lithium azide (11-20) surface [R-3m, no. 166], 6.5 Å film
functional: HSE
conduction band minimum below the vacuum level: 1.47 eV